DFT results

LDA gives the Al₅Co₂(110) surface (C2/m) (10.4 Å thick film) a near-Fermi-level density of states (DOS, window half-width ≈ 0.2 eV) of 0.617 states/eV per atom.
PBEsol gives the GeSn(110) surface (F-43m) (8.6-Å-thick slab passivated with hydrogen) an electron affinity χ of 3.78 eV.